Computed values

With HSE06 hybrid DFT, we obtain for In2N (P63mc) a lowest optical phonon at the zone centre (negative if imaginary) of 35.29 cm⁻¹. With DFT (PBEsol), we obtain for HgZn2S3 (P63mc) a lowest optical phonon at the zone centre (negative if imaginary) of 22.51 cm⁻¹. With DFT (PBEsol), we obtain for LiSrAs (P4/nmm) (keeping the LiSrP lattice) a lowest optical phonon at the zone centre (negative if imaginary) of 96.49 cm⁻¹. Calculations on AgSbF6 (R-3) with HSE06 hybrid DFT yield a lowest optical phonon at the zone centre (negative if imaginary) of 34.24 cm⁻¹.